Q: What does DD-r2SCANH give for Li₄CuNI₂ [Immm]?
A: The calculated band-gap energy is 3.18 eV.